Simulation summary

Crystal & Symmetry & Method & Formation energy [eV per atom] & experiment \\
\hline
TlAlS$_{2}$ & No. 15 & r²SCAN & -1.03 & - \\
Pd$_{4}$Pt$_{8}$Te$_{5}$ & No. 139 & r²SCAN & -0.11 & - \\
MnO$_{2}$ & No. 176 & r2SCAN+U & -1.80 & MnO2 (β, P42/mnm): formation enthalpy = -520 kJ/mol (298.15 K) \\
TlYZrS$_{6}$ & No. 47 & r2SCAN+rVV10 & -1.38 & - \\
Cr$_{3}$SBr$_{7}$ & No. 156 & r2SCAN+rVV10 & -1.05 & - \\
La$_{2}$Ni$_{5}$Os$_{2}$B$_{6}$ & No. 12 & GGA-PBE & -0.29 & - \\
TiAuGa & No. 216 & r²SCAN & -0.47 & - \\
NaNbCl$_{6}$ & No. 5 & r2SCAN+rVV10 & -1.71 & - \\